| Formula | System | Functional | Remark | Result |
|---|---|---|---|---|
| gaseous Ru(O)H2 | name: dihydridooxoruthenium | ωB97X-D3(BJ) | - | Hirshfeld charge on the Ru atom 0.46 e; Hirshfeld charge on the O atom -0.30 e; Hirshfeld charge on each H atom -0.08 e; Hirshfeld spin population on the Ru atom 1.47; Hirshfeld spin population on the O atom 0.53; Hirshfeld spin population on each H atom 0.00 |
| gaseous RuH(PF3)2⁺ | singlet, cation of: hydridobis(trifluorophosphine)ruthenium | ωB97X-D3(BJ) | - | Hirshfeld charge on the Ru atom 0.46 e; Hirshfeld charge on the H atom -0.02 e; Hirshfeld charge on each trifluorophosphine ligand 0.28 e |
| gaseous RuF2(CO)4 | name: tetracarbonyldifluororuthenium | ωB97X-D3(BJ) | - | Hirshfeld charge on the Ru atom 0.41 e; Hirshfeld charge on each F atom -0.37 e; least positive Hirshfeld charge on one carbonyl ligand 0.03 e; most positive Hirshfeld charge on one carbonyl ligand 0.14 e |
| gaseous RuCpEt(CO) | name: carbonyl(cyclopentadienyl)(ethyl)ruthenium | ωB97X-D3(BJ) | - | Hirshfeld charge on the Ru atom 0.29 e; Hirshfeld charge on the cyclopentadienyl ligand -0.07 e; Hirshfeld charge on the ethyl ligand -0.09 e; Hirshfeld charge on the carbonyl ligand -0.13 e |
| gaseous Ru(NMe2)⁻ | triplet, anion of: (dimethylamido)ruthenium | ωB97X-D3(BJ) | - | Hirshfeld charge on the Ru atom -0.53 e; Hirshfeld charge on the dimethylamido ligand -0.48 e; Hirshfeld spin population on the Ru atom 1.85; Hirshfeld spin population on the dimethylamido ligand 0.15 |
| gaseous RuHCl2⁻ | triplet, anion of: dichlorohydridoruthenium | ωB97X-D3(BJ) | - | Hirshfeld charge on the Ru atom 0.07 e; Hirshfeld charge on the H atom -0.13 e; Hirshfeld charge on each Cl atom -0.47 e; Hirshfeld spin population on the Ru atom 1.85; Hirshfeld spin population on the H atom -0.02; Hirshfeld spin population on each Cl atom 0.09 |
| gaseous RuO2I⁻ | singlet, anion of: iododioxoruthenium | ωB97X-D3(BJ) | - | Hirshfeld charge on the Ru atom 0.30 e; Hirshfeld charge on each O atom -0.44 e; Hirshfeld charge on the I atom -0.42 e |
| gaseous Ru(CO)4(thf)⁻ | doublet, in loosely held pieces, anion of: tetracarbonyl(tetrahydrofuran)ruthenium | ωB97X-D3(BJ) | - | Hirshfeld charge on the Ru atom 0.07 e; Hirshfeld spin population on the Ru atom 0.33 |
| gaseous RuF2Cl | name: chlorodifluororuthenium | ωB97X-D3(BJ) | - | Hirshfeld charge on the Ru atom 0.76 e; Hirshfeld charge on each F atom -0.28 e; Hirshfeld charge on the Cl atom -0.20 e; Hirshfeld spin population on the Ru atom 2.53; Hirshfeld spin population on each F atom 0.19; Hirshfeld spin population on the Cl atom 0.09 |
| gaseous RuMeCl2⁺ | triplet, cation of: dichloro(methyl)ruthenium | ωB97X-D3(BJ) | a ground state's spin is unsure | Hirshfeld charge on the Ru atom 0.74 e; Hirshfeld charge on the methyl ligand 0.14 e; Hirshfeld charge on each Cl atom 0.06 e; Hirshfeld spin population on the Ru atom 1.57; Hirshfeld spin population on the methyl ligand -0.03; Hirshfeld spin population on each Cl atom 0.23 |
| gaseous RuO3 | name: ruthenium trioxide | ωB97X-D3(BJ) | - | Hirshfeld charge on the Ru atom 0.79 e; Hirshfeld charge on each O atom -0.26 e |
| gaseous Ru(PhEt) | name: (ethylbenzene)ruthenium | ωB97X-D3(BJ) | - | Hirshfeld charge on the Ru atom 0.19 e; Hirshfeld charge on the ethylbenzene ligand -0.18 e; Hirshfeld spin population on the Ru atom 1.88; Hirshfeld spin population on the ethylbenzene ligand 0.12 |